Computed values

InLi5O4 (P2/m) by SevenNet-l3i5 (machine-learned potential) → E_f -1.79 eV per atom
YPd2ZnGa2 (P-3m1) by r2SCAN-L → E_f -0.66 eV per atom